DFT results

B3LYP-D4/C-PCM with 12 explicit outer waters predicts that the aqueous [Ga(C₂H₈N₂)(OH)(H₂O)₃]²⁺ ion (octahedral, singlet, ligand bound by 2 amine N; ligand, in any protonation state: ethylenediamine) has an average Ga–N(amine) bond length of 2.078 Å, a Ga–O(H) bond length (avg.) of 1.920 Å, a mean Ga–O(aqua) distance of 2.065 Å, a no. of H-bonds donated to outer H₂O of 7 and a number of H-bonds accepted from outer-shell waters of 3.